Simulation summary

[PET-OMAD-S+D3(BJ) (machine-learned potential)] SrGaH5 [F-43m, #216], on the lattice of BaGaH5: lowest ω_opt(Γ) (< 0 if imaginary) = -421.4 cm-1
[PBEsol] MgLa2GeO6 [R-3]: lowest ω_opt(Γ) (< 0 if imaginary) = 26.25 cm-1, one-third of the trace of the high-frequency dielectric tensor = 4.736, static refractive index n(0) averaged over directions = 2.176